First-principles data

## F in-diffusion at Si-terminated CoSi2(111), adsorbed fluorine at 10.1 atoms per nm² (5 per cell), only the most loosely bound atom below the surface, moving from its most favorable site at most 2.58 Å deep to the most favorable one between 2.58 and 5.16 Å deep
RPBE on rescaled rev-vdW-DF2 geometries results
remark: not checked against measurements; the thin clean slab is slightly more stable with its upper planes slid; a whole plane shifted sideways, so it may depend on the slab's size; metastable, as a structure with a displaced host atom lies lower
overall ΔE‡ (no ZPE correction): 0.51 eV

## Si(100)-(2×1), with one F on each dimer atom, etch step (*Si)SiF3 + F(g) → *Si• + SiF4(g) (F• breaking the last Si-Si back bond; once the site has reacted with 2 F2), 1.18 nm² cell
r2SCAN+rVV10 results
remark: this method missed its lab check on barriers; its electronic state is in doubt; no saddle was found; semilocal DFT tends to lower or remove radicals' barriers
effective activation energy E_a,eff (largest uphill climb from any state to a later one, desorption included): 0.48 eV

## inward diffusion of H at the Si-terminated IrSi(011) surface, axes b < a < c, the most weakly bound atom of an adsorbed layer of 10.2 H atoms/nm² (8 per cell), with the others left on the surface, from its most stable site up to 2.15 Å deep to that 2.15 to 4.3 Å deep
rev-vdW-DF2 results
remark: not checked against measurements; a whole plane shifted sideways, so it may depend on the slab's size
overall ΔE‡ (no ZPE correction): 0.47 eV
ZPE correction to the activation energy: 0.03 eV
preexponential factor A at 300 °C: 8.1e+12 s⁻¹

## outward diffusion of N at the Ir(111) surface, the most weakly bound atom of an adsorbed layer of 10.3 N atoms/nm² (6 per cell), with the others left on the surface, from its most stable site up to 2.15 Å deep to that on the surface
RPBE on rescaled rev-vdW-DF2 geometries results
remark: not checked against measurements
overall ΔE‡ (no ZPE correction): 1.74 eV

## O penetration into Nb(110), 1.6 O nm⁻², initial state: lowest-energy site ≤ 2.15 Å deep, final state: lowest-energy site 2.15–4.3 Å deep
rev-vdW-DF2 results
overall ΔE‡ (no ZPE correction): 0.90 eV
ZPE correction to the activation energy: -0.01 eV
preexponential factor A at 300 °C: 5.5e+12 s⁻¹

## hydroxylated monoclinic ZrO2(-111), with 4.5 bridging OH per nm², etch step *Zr + *OH + HI(g) → *Zr-I + H2O(g) (HI turning OH into H2O), 1.33 nm² cell
HSE06-D3(BJ)//r2SCAN+rVV10 results
remark: not checked against measurements; no saddle was found; the barrier from the intact adsorbed state is unknown
effective activation energy E_a,eff (largest uphill climb from any state to a later one, desorption included): 0.83 eV

## diffusion of subsurface B toward the Ru(0001) surface, areal density 1.7 B atoms/nm², from the strongest binding site no more than 2.15 Å below the surface to the strongest one on it
RPBE on rescaled rev-vdW-DF2 geometries results
remark: not checked against measurements
overall ΔE‡ (no ZPE correction): 1.06 eV

## outward C diffusion at Si-terminated C54 TiSi2(111), axes a < b < c, 1.5 C atoms/nm², from its most stable site 2.15 to 4.3 Å deep to that up to 2.15 Å deep
rev-vdW-DF2 results
remark: not checked against measurements; the clean surface is partly reconstructed
overall ΔE‡ (no ZPE correction): 0.42 eV
ZPE correction to the activation energy: -0.01 eV
preexponential factor A at 300 °C: 7.1e+12 s⁻¹

## α-cristobalite SiO2(101) with single silanols (one OH per surface Si) at 4.9 per nm², reaction O-H* + SiMe3(NC4H8) → O-SiMe3* + pyrrolidine (first ligand exchange), surface supercell of 1.63 nm²
rev-vdW-DF2//r2SCAN+rVV10 results
remark: r2SCAN+rVV10 missed its lab check on barriers; a higher saddle may lie on the way; a lower path may exist; includes a rearrangement after desorption
maximum uphill energy along the full pathway through desorption, from any state to any later one: 0.52 eV

## outward diffusion of F at the Mo(110) surface, the most weakly bound atom of an adsorbed layer of 5.3 F atoms/nm² (3 per cell), with the others left on the surface, from its most stable site 2.15 to 4.3 Å deep to that on the surface
RPBE on rescaled rev-vdW-DF2 geometries results
remark: not checked against measurements; the saddle leads to a state with another adatom moved
overall ΔE‡ (no ZPE correction): 0.67 eV

## Pt(111) bearing 0.9 terrace F per nm², etch step *PtF3 + *F → PtF4(g) (the Pt is an adatom, and takes F from the terrace), cell area 1.07 nm²
r2SCAN+rVV10 results
remark: not checked against measurements; its electronic state is in doubt; the open-shell product is less sure
effective activation energy E_a,eff (largest uphill climb from any state to a later one, desorption included): 3.23 eV

## LaF3(0001), ligand transfer F* + In(CH3)3 → CH3* + InF(CH3)2, which hands CH3 to a top La atom (originally bonded to 9 F), 1.33 nm² cell
r2SCAN+rVV10 results
remark: this method missed its lab check on barriers; a higher saddle may lie on the way; no saddle was found
effective activation energy E_a,eff (largest uphill climb from any state to a later one, desorption included): 2.73 eV

## Cl diffusion away from the bulk at the Al-terminated RuAl(100) surface, areal density 1.4 Cl atoms/nm², from the strongest binding site no more than 2.15 Å below the surface to the strongest one on it
RPBE on rescaled rev-vdW-DF2 geometries results
remark: not checked against measurements; a host atom moved far off its site; a lower route may have been missed; the saddle leads to a state with a displaced host atom
overall ΔE‡ (no ZPE correction): 0.65 eV

## N in-diffusion at Si-terminated NiSi2(111), 2.0 N nm⁻², initial state: lowest-energy site ≤ 2.58 Å deep, final state: lowest-energy site 2.58–5.16 Å deep
r2SCAN+rVV10 on rescaled rev-vdW-DF2 geometries results
remark: not checked against measurements; a whole plane shifted sideways, so it may depend on the slab's size
overall ΔE‡ (no ZPE correction): 0.76 eV

## H in-diffusion at Al/Ir-terminated IrAl(110), 2.0 H nm⁻², initial state: lowest-energy site ≤ 2.15 Å deep, final state: lowest-energy site 2.15–4.3 Å deep
rev-vdW-DF2 results
remark: not checked against measurements
overall ΔE‡ (no ZPE correction): 0.81 eV
ZPE correction to the activation energy: 0 eV
preexponential factor A at 300 °C: 9.7e+12 s⁻¹

## β-Si3N4(0001) with 6.0 surface NH2 and 6.0 surface NH species per square nanometre, reaction N-H* + Ti(NMe2)4 → N-Ti(NMe2)3* + HNMe2 (first ligand exchange), surface supercell of 1.50 nm²
RPBE//r2SCAN+rVV10 results
remark: r2SCAN+rVV10 missed its lab check on barriers; includes a rearrangement after desorption
maximum uphill energy along the full pathway through desorption, from any state to any later one: 2.44 eV

## hydroxylated m-HfO2(-111), OH_t = 2.3 nm⁻² and OH_br = 2.3 nm⁻² (t = terminal, br = bridging), reaction O-H* + Ti(OiPr)4 → O-Ti(OiPr)3* + iPrOH (first ligand exchange), surface supercell of 1.31 nm²
HSE06-D3(BJ)//r2SCAN+rVV10 results
remark: r2SCAN+rVV10 missed its lab check on barriers; includes a rearrangement after desorption
maximum uphill energy along the full pathway through desorption, from any state to any later one: 0.76 eV

## otherwise adsorbate-free Si(001)-(2×1) capped by one monolayer of Ge, reaction C2H5* → H* + C2H4(g) (β-hydride elimination; the group's β H atom goes to a surface Ge atom that is two bonds from its site) at the two atoms of one dimer (Ge-C2H5 and Ge-H), surface supercell of 2.36 nm²
HSE06-D3(BJ)//r2SCAN+rVV10 results
remark: not checked against measurements; a spin crossing wasn't calculated; a state with two lone dangling bonds may have a lower, spin-polarized form; its electronic state is in doubt
maximum uphill energy along the full pathway through desorption, from any state to any later one: 2.10 eV

## outward hopping of C atoms at the Al-terminated (001) facet of θ-CuAl2, 1.4 C/nm², most stable site at 2.15–4.3 Å depth → most stable site at depth ≤ 2.15 Å
BEEF-vdW on rescaled rev-vdW-DF2 geometries results
remark: not checked against measurements
overall ΔE‡ (no ZPE correction): 0.53 eV

## inward diffusion of H at the Ru/Si-terminated CsCl-type RuSi(110) surface, H_ads → H_sub for the weakest-bound of 7 adatoms per cell (9.6 atoms nm⁻²), minimum-energy sites, subsurface site taken within the first 2.15 Å, coadsorbates staying on the surface
RPBE on rescaled rev-vdW-DF2 geometries results
remark: not checked against measurements
overall ΔE‡ (no ZPE correction): 1.22 eV

## inward diffusion of O at the W(110) surface, 1.8 O atoms/nm², from its most stable site on the surface to that 2.15 to 4.3 Å deep
r2SCAN+rVV10 on rescaled rev-vdW-DF2 geometries results
overall ΔE‡ (no ZPE correction): 5.66 eV

## outward hopping of H atoms at the Al3Sc(111) surface with Al/Sc termination, hydrogen overlayer of 10.3 atoms/nm² (9 per cell), most loosely bound atom migrating from its most stable interstitial site in the top 2.15 Å to its most stable adsorption site, others left adsorbed
r2SCAN+rVV10 on rescaled rev-vdW-DF2 geometries results
remark: not checked against measurements; the saddle leads to a state with another adatom moved
overall ΔE‡ (no ZPE correction): 0.51 eV

## otherwise H-terminated diamond (111) surface, reaction H(g) + Cl* → HCl(g) (abstraction by a radical) at a surface C atom, H bonded to a neighbouring C, A = 0.88 nm² per cell
rev-vdW-DF2//r2SCAN+rVV10 results
remark: r2SCAN+rVV10 missed its lab check on barriers; no saddle was found
maximum uphill energy along the full pathway through desorption, from any state to any later one: 0.19 eV

## Co(0001) bearing 1.2 terrace Br per nm², etch step *Co + *Br → CoBr(g) (the Co is an adatom, and takes Br from the terrace), cell area 0.84 nm²
r2SCAN+rVV10 results
remark: not checked against measurements; the open-shell product is less sure
effective activation energy E_a,eff (largest uphill climb from any state to a later one, desorption included): 4.00 eV